Crystal, System, Theory, Remark, "Removal energy (at the easiest site found, with any ligands taken from the surface) [eV]"
initially clean NiAl(110) after adsorption of 4.3 I atoms per nm², "removal of one surface atom as NiI2(g), surface unit cell of 0.92 nm²", r2SCAN+rVV10, not checked against measurements; an upper bound, 5.32
"Si(100) slab with F surface coverage of 3.4 atoms per square nanometre, built from the bare p(2×2) surface with buckled dimers", "removal of one surface atom as SiF(g), surface unit cell of 1.18 nm²", HSE06//r2SCAN+rVV10, not checked against measurements; an upper bound, 6.00
"4H-SiC(0001), with one OH on each top Si atom, after replacing 12.2 OH per nm² by F", "removal of one surface atom as SiF(g), 0.98 nm² cell", r2SCAN+rVV10, "not checked against measurements; a rebuilt layer, which a real surface needn't reach; an upper bound; on the hexagonally stacked one of this polytype's two terraces; the starting surface has a lower form", 9.62
initially clean Au(100) after adsorption of 5.9 Br atoms per nm², "removal of one surface atom as Au(g), surface unit cell of 1.34 nm²", r2SCAN+rVV10, not checked against measurements; an upper bound, 4.14
"hydroxylated α-Al2O3(0001), with 15.3 bridging OH per nm², after replacing 15.3 OH per nm² by Cl", "removal of one surface atom as AlCl3(g), 1.37 nm² cell", rev-vdW-DF2//r2SCAN+rVV10, "not checked against measurements; a rebuilt layer, which a real surface needn't reach; an upper bound", 0.93
"O-adsorbed diamond(100) (θ = 15.8 O/nm², clean starting surface: 2×1, symmetric dimers)", "removal of one surface atom as CO(g), surface unit cell of 1.01 nm²", RPBE//r2SCAN+rVV10, "not checked against measurements; a rebuilt layer, which a real surface needn't reach; an upper bound; r2SCAN+rVV10's magnetism here may be an artefact", 1.76
initially clean Mo(110) after adsorption of 14.3 N atoms per nm², "removal of one surface atom as Mo(g), surface unit cell of 0.84 nm²", RPBE//r2SCAN+rVV10, "not checked against measurements; a rebuilt layer, which a real surface needn't reach; an upper bound", 5.84
"Si0.5Ge0.5(100), with OH on each dimer's Si and H on its Ge, on alternate sides of the row, after replacing 2.4 OH per nm² by F", "removal of one surface atom as SiF(g), surface unit cell of 1.23 nm²", HSE06//r2SCAN+rVV10, not checked against measurements; an upper bound; one random arrangement of the alloy, 5.53
"initially bare CoSi2(111), ending in a Si-Co-Si trilayer, after adsorbing 16.4 F per nm²", "removal of one surface atom as CoF3(g), surface unit cell of 1.10 nm²", RPBE//r2SCAN+rVV10, "not checked against measurements; a rebuilt layer, which a real surface needn't reach; an upper bound; r2SCAN+rVV10's magnetism here may be an artefact", 4.50
"α-cristobalite SiO2(101) with 4.9 F per nm², after adsorbing 0.6 HF per nm²", "removal of one surface atom as SiF4(g), 1.63 nm² cell", RPBE//r2SCAN+rVV10, "not checked against measurements; a rebuilt layer, which a real surface needn't reach; an upper bound", 3.84
"hydroxylated monoclinic HfO2 (-111) slab, 2.3 terminal OH and 2.3 bridging OH per nm², 4.6 OH per nm² replaced by F", "removal of one surface atom as HfF4(g), surface unit cell of 1.31 nm²", HSE06//r2SCAN+rVV10, not checked against measurements; an upper bound, 7.37
initially clean W(110) after adsorption of 7.1 Cl atoms per nm², "removal of one surface atom as W(g), surface unit cell of 0.85 nm²", r2SCAN+rVV10, not checked against measurements; an upper bound, 9.02
initially clean Pd(110) after adsorption of 9.3 Cl atoms per nm², "removal of one surface atom as PdCl2(g), surface unit cell of 0.86 nm²", rev-vdW-DF2//r2SCAN+rVV10, "not checked against measurements; a rebuilt layer, which a real surface needn't reach; an upper bound; its electronic state is in doubt; r2SCAN+rVV10's magnetism here may be an artefact", 2.81
initially bare wurtzite ZnO(10-10) after replacing 4.5 O per nm² by 2 Br apiece, "removal of one surface atom as ZnBr2(g), surface unit cell of 1.34 nm²", HSE06//r2SCAN+rVV10, "not checked against measurements; a rebuilt layer, which a real surface needn't reach; an upper bound", 1.48
"(010)-oriented NiSi (Pnma axes, b shortest) with 10.6 iodine atoms per square nanometer adsorbed on its previously bare surface", "removal of one surface atom as SiI4(g), surface unit cell of 1.13 nm²", rev-vdW-DF2//r2SCAN+rVV10, "not checked against measurements; a rebuilt layer, which a real surface needn't reach; an upper bound; the starting surface has a lower form", 1.40
"HF-treated amorphous InGaZnO4 (bare before treatment, 7.7 HF/nm² adsorbed)", "removal of one surface atom as ZnF2(g), surface unit cell of 1.16 nm²", HSE06//r2SCAN+rVV10, "not checked against measurements; a rebuilt layer, which a real surface needn't reach; an upper bound; one patch of a glass that a learned potential made", 3.11
"initially bare Ag(111), after adsorbing 4.6 Cl per nm²", "removal of one surface atom as Ag(g), 0.86 nm² cell", r2SCAN+rVV10, not checked against measurements; an upper bound, 3.52
"rearranged form of fluorinated rutile TiO2(110), with terminal F and bridging F, after replacing 5.2 O per nm² by 2 F each", "removal of one surface atom as TiF4(g), 1.15 nm² cell", HSE06//r2SCAN+rVV10, "not checked against measurements; a rebuilt layer, which a real surface needn't reach; an upper bound; sensitive to the slab's thickness", 0.25
"hydroxylated β-Ga2O3(010), with 5.8 terminal OH and 5.8 bridging OH per nm², after adsorbing 5.8 HCl per nm²", "removal of one surface atom as H2O(g), 1.37 nm² cell", rev-vdW-DF2//r2SCAN+rVV10, "not checked against measurements; a rebuilt layer, which a real surface needn't reach; an upper bound", 0.77
initially clean Al(100) after adsorption of 9.4 Cl atoms per nm², "removal of one surface atom as AlCl2(g), surface unit cell of 1.27 nm²", r2SCAN+rVV10, "not checked against measurements; a rebuilt layer, which a real surface needn't reach; an upper bound", 2.39
"Ge(100) slab with H surface coverage of 4.7 atoms per square nanometre, built from the bare p(2×2) surface with buckled dimers", "removal of one surface atom as GeH2(g), surface unit cell of 1.28 nm²", HSE06//r2SCAN+rVV10, not checked against measurements; an upper bound, 4.74
"AlN(10-10) from a bare start, with 4.3 N per nm² substituted, each by 3 F", "removal of one surface atom as AlF3(g), surface unit cell of 0.93 nm²", RPBE//r2SCAN+rVV10, "not checked against measurements; a rebuilt layer, which a real surface needn't reach; an upper bound", 2.46
"initially bare InP(110), after adsorbing 10.9 H per nm²", "removal of one surface atom as InH2(g), 1.47 nm² cell", rev-vdW-DF2//r2SCAN+rVV10, "not checked against measurements; a rebuilt layer, which a real surface needn't reach; an upper bound", 3.52
initially clean Ir(111) after adsorption of 1.3 H atoms per nm², "removal of one surface atom as IrH(g), surface unit cell of 0.76 nm²", RPBE//r2SCAN+rVV10, not checked against measurements; an upper bound, 7.34
β-Si3N4(10-10) after adsorption of 9.1 chlorine atoms per nm² on the clean surface, "removal of one surface atom as SiCl4(g), surface unit cell of 1.32 nm²", r2SCAN+rVV10, "not checked against measurements; a rebuilt layer, which a real surface needn't reach; an upper bound", 4.71
bixbyite-type In2O3(111) with 6.8 HBr per nm² adsorbed on the clean surface, "removal of one surface atom as H2O(g), surface unit cell of 1.78 nm²", rev-vdW-DF2//r2SCAN+rVV10, "not checked against measurements; a rebuilt layer, which a real surface needn't reach; an upper bound", 0.41
"MgO(111) (hydroxylated, initial bridging OH: 13.1 nm⁻², HF adsorbed: 1.1 nm⁻²)", "removal of one surface atom as H2O(g), surface unit cell of 0.92 nm²", r2SCAN+rVV10, "not checked against measurements; a rebuilt layer, which a real surface needn't reach; an upper bound", 0.62
initially clean TiN(100) after adsorption of 8.4 O atoms per nm², "removal of one surface atom as NO(g), surface unit cell of 0.71 nm²", RPBE//r2SCAN+rVV10, "not checked against measurements; a rebuilt layer, which a real surface needn't reach; an upper bound; the slab may be too thin", 4.10
initially clean Pt(111) after adsorption of 3.7 H atoms per nm², "removal of one surface atom as PtH(g), surface unit cell of 0.80 nm²", RPBE//r2SCAN+rVV10, not checked against measurements; an upper bound; r2SCAN+rVV10's magnetism here may be an artefact, 4.96
initially clean Cu(111) after adsorption of 13.7 I atoms per nm², "removal of one surface atom as CuI(g), surface unit cell of 0.66 nm²", RPBE//r2SCAN+rVV10, "not checked against measurements; a rebuilt layer, which a real surface needn't reach; an upper bound; r2SCAN+rVV10's magnetism here may be an artefact", 2.08
MoS2 monolayer with Cl on 11.5 S sites per nm², "removal of one surface atom as MoCl5(g), surface unit cell of 1.40 nm²", r2SCAN+rVV10, not checked against measurements; an upper bound, 10.14
initially clean GaN(10-10) after adsorption of 6.1 F atoms per nm², "removal of one surface atom as GaF3(g), surface unit cell of 0.99 nm²", RPBE//r2SCAN+rVV10, "not checked against measurements; a rebuilt layer, which a real surface needn't reach; an upper bound", 2.32